Simulation summary

Formula; Symmetry; Case; Method; Remark; Result
aqueous conversion of [Au(C2O4)(H2O)]⁻ (linear, singlet, ligand bound by 1 carboxyl O) to [Au(C2HO4)(OH)]⁻ (linear, singlet, ligand bound by 1 carboxyl O, protonated at carboxyl O); -; "balanced by liquid water; ligand, in any protonation state: oxalate"; ωB97M-V/SMD//B3LYP-D4 with no outer waters; not checked against measurements; standard Gibbs energy change at 25 °C 5.4 kJ/mol
Ru adatom on O-covered Ru(0001) (θ = 0.25 ML); -; -; r2SCAN+rVV10; "the adatom is metastable, as it's lower once it enters or rearranges the surface; the slab's magnetism may be an artefact; the added element's arrangement is assumed"; "d_min(adatom–O) at the lowest-energy adsorption site 1.83 Å; height h at the preferred adsorption site, above the top atom of the clean surface 0.59 Å; Bader charge at the most stable site 0.39 e; magnitude of the adatom's Hirshfeld magnetic moment (spin only) at the lowest-energy site 0.00 μ_B"
gas-phase ion-pair formation e⁻ + CoCl2(PMe3) → CoCl2⁻ + PMe3⁺ + e⁻; -; -; r2SCAN-D4//ωB97X-D3(BJ); not checked against measurements; 0 K thermochemical limit for the reaction 6.47 eV
clean (100)-oriented TiN surface; -; "bis(cyclopentadienyl)ruthenium adsorbed on a full inhibitor layer of trimethoxy(propyl)silane (bound by Si(nPr)(OMe)3 → SiC5H13O2* + CH3O*; 1.7 per nm²), lateral cell area: 1.78 nm²"; transition-state theory on optB88-vdW//r2SCAN+rVV10; "not checked against measurements; with estimated vibrations"; "Arrhenius activation energy of molecular desorption at 250 °C 0.49 eV; log10 of the rate coefficient for molecular desorption in s⁻¹ at 150 °C 10.4; log10 of the rate coefficient for molecular desorption in s⁻¹ at 250 °C 11.5; log10 of the rate coefficient for molecular desorption in s⁻¹ at 350 °C 12.3"
bare (111) face of platinum; -; "reaction Hf(NMe2)4 → Hf(NMe2)3* + NMe2* (Hf(NMe2)4 = tetrakis(dimethylamido)hafnium) at a full inhibitor layer of acetylacetone (enol) (bound by Hacac → C5H7O2* + ½ H2; 2.4 per nm²), supercell area 1.67 nm², p_gas = 10 Pa"; transition-state theory on rev-vdW-DF2//r2SCAN+rVV10; "not checked against measurements; from a constrained structure, not a true saddle; other bonds change too; the inhibitors move aside, over an unknown barrier; with estimated vibrations"; common logarithm of the forward reaction rate coefficient (per second, from the adsorbed state) at 250 °C -3.8
vapor-phase elimination of atomic I from SiFI2 to give SiFI; -; -; B2GP-PLYP-D3(BJ)//ωB97X-D3(BJ); not checked against measurements; dissociation energy at 0 K 1.46 eV
Rh; Fm-3m; free-standing (100) slab, 0.76 nm thick,, 4 atomic layers thick, top surface covered by an ordered fluorine overlayer at 6.9 atoms nm⁻², T = 300 K, current ∥ [011]; RPBE on rescaled r2SCAN geometries; "not checked against measurements; functionals differ widely on its moments"; "ballistic electrical conductance per unit width with a rigid -0.2 eV shift of the Fermi level 16.3 G₀/nm; ballistic electrical conductance per unit width with a rigid -0.1 eV shift of the Fermi level 15.5 G₀/nm; ballistic electrical conductance per unit width with a rigid +0.1 eV shift of the Fermi level 11.4 G₀/nm; ballistic electrical conductance per unit width with a rigid +0.2 eV shift of the Fermi level 11.2 G₀/nm"
WC; P-6m2; vacancy-mediated Co diffusion, W-site substitutional–vacancy pair, vacancy also on the W site; RPBE on r2SCAN geometries; -; magnetic moment of Co at the transition state 0.0 μ_B
cubic Y2O3; -; N_O center, at the chemical-potential limit giving the lowest formation energy, Δμ(N) = -1.03 eV, Δμ(O) = -4.53 eV (elemental references); r2SCAN with HSE06 band edges; not checked against measurements; "formation energy in the +3 charge state with the Fermi level at the valence band maximum -2.12 eV; formation energy in the +2 charge state with the Fermi level at the valence band maximum -1.00 eV; formation energy in the +1 charge state with the Fermi level at the valence band maximum 0.77 eV; formation energy in the 0 charge state with the Fermi level at the valence band maximum 2.20 eV; formation energy in the -1 charge state with the Fermi level at the valence band maximum 4.66 eV; defect formation energy with EF halfway between the VBM and CBM 1.83 eV"
C2H5(ads) → CH3(ads) + CH2(ads) on PtSi(011) with Si termination, axes b < a < c; -; -; r2SCAN+rVV10//rev-vdW-DF2; not checked against measurements; energy change of the surface reaction, each species adsorbed on its own 0.22 eV
a-SiO2 at a surface coverage of 4.1 OH/nm²; -; reaction O-H* + AlMe3 → O-AlMe2* + CH4 (first ligand exchange), periodic cell with a 1.45 nm² cross section; r2SCAN+rVV10; "one patch of a glass that a learned potential made; charges from the smooth valence density"; "q_Bader(reacting H) at the TS 0.50 e; q_Bader(reacting Al) at the TS 2.32 e; q_Bader(reacting C) at the TS -0.62 e"
reaction OH* → H* + O* on Al-terminated RuAl(100) precovered with 20.5 O per nm²; -; simulation cell of 1.07 nm² in the surface plane; harmonic transition-state theory on r2SCAN+rVV10//rev-vdW-DF2; "the same calculation in rev-vdW-DF2 missed its lab check on clean surfaces' barriers; the surface itself rearranges; an adsorbed state may be short-lived; the layer has a lower arrangement that the search missed; the barrier may be too high, as the path starts above the reactants' lowest state; the saddle has no imaginary mode on a rigid slab; may include a further rebuilding of the surface"; log10 of the reverse rate constant in s⁻¹ at 300 °C, per site at unit coverages -6.7